Calculated properties

Compound, Case, Method, Remark, r_min(E = 1000 eV) [angstrom], r_min(E = 3000 eV) [angstrom]
isolated neutral Sc–Kr atom pair, "lowest electronic state found, head-on collision, by centre-of-mass energy", scalar-relativistic ωB97M-V, not checked against measurements, 0.550, 0.3803